We ran DFT (PBEsol) on the (10-10) surface of Pd6Ge2S [P-62m] (6.0 Å film) and found that its vacuum work function is 4.85 eV.